{"compound": "bare (110)-oriented tantalum surface", "system": "surface Ta atom (bonded to H and 10 Ta, and to C of the adsorbate; 0.1 Å above the adsorbate-free surface's top heavy atom; one of 3 alike) beside reacted InMe3 (split into CH3In (on Ta) and 2 × CH3 (on Ta)), coverage 0.81 per nm²", "method": "r²SCAN ΔSCF on r²SCAN+rVV10 geometries", "remark": "its lab check passed, but had no case like this; other products may be lower", "Ta 4f7/2 core-level binding energy (CLBE, Fermi-level reference, aligned to one measured peak) [eV]": 22.05, "Ta 4f7/2 core-level shift with respect to the substrate line [eV]": 0.48, "initial-state contribution to the Ta 4f7/2 core-level shift relative to the substrate peak [eV]": 0.58, "relaxation contribution to the Ta 4f7/2 chemical shift with respect to the substrate peak [eV]": -0.10}
{"compound": "clean, distorted cubic TaN(100) surface", "system": "surface Ta atom (bonded to 5 N, and to Cl and Mo of the adsorbate; 0.4 Å below the adsorbate-free surface's top heavy atom; one of 2 alike) beside intact adsorbed MoCl5, coverage 0.65 per nm²", "method": "RPBE ΔSCF on r²SCAN+rVV10 geometries", "remark": "its lab check passed, but had no case like this; the thin slab distorts; the surface is metastable, as it has a lower form; may be in another magnetic state; the slab is probably too thin, so it may be 0.4 eV off; its calibration, in a metal, may not carry over", "Ta 4f7/2 core-level binding energy (CLBE, Fermi-level reference, aligned to one measured peak) [eV]": 23.96}